When EuSe (Fm-3m) is measured, the saturation moment per atom is 3.35 μB (0 K). HSEsol gives rock-salt europium monoselenide a magnetization M of 3.5 Bohr magnetons per atom.
PBE gives blythite (Mn5Si3O12) (remark: in its own antiferromagnetic order) a magnetization M of 0.0 Bohr magnetons per atom.
BEEF-vdW predicts that BaMnF4 (barium manganese tetrafluoride) in Cmc21, No. 36 (remark: in its own antiferromagnetic order) has a magnetization M of 0.0 Bohr magnetons per atom.
AM05 predicts that hexagonal dinickel phosphide has a magnetization M of 0.0 Bohr magnetons per atom.
PBE predicts that gamma-titanium monoaluminide has a magnetization M of 0.0 Bohr magnetons per atom.
HSEsol gives Mn2ZnAs2 in P-3m1, No. 164 (remark: in its own antiferromagnetic order) a magnetization M of 0.0 Bohr magnetons per atom.
PBE0 gives CsCl-type zirconium cobalt a magnetization M of 0.5 Bohr magnetons per atom.
Experimentally, Mn2VAl (Fm-3m) has a saturation moment per atom of 0.485 μB (L21, 5 K). revPBE+D3 gives Heusler Mn2VAl in Fm-3m, No. 225 a magnetization M of 0.5 Bohr magnetons per atom.
PBE gives Eu3In2P4 in Pnnm, No. 58 a magnetization M of 2.3 Bohr magnetons per atom.
HSEsol predicts that AuCu3-type LuPt3 has a magnetization M of 0.1 Bohr magnetons per atom.
r²SCAN+U+rVV10 predicts that CdI2-type cobaltous iodide (remark: in its own antiferromagnetic order) has a magnetization M of 0.0 Bohr magnetons per atom.
As measured, Co2FeGe (Fm-3m) has a saturation moment per atom of 1.48 μB (Heusler). MS2 gives full-Heusler Co2FeGe a magnetization M of 1.5 Bohr magnetons per atom.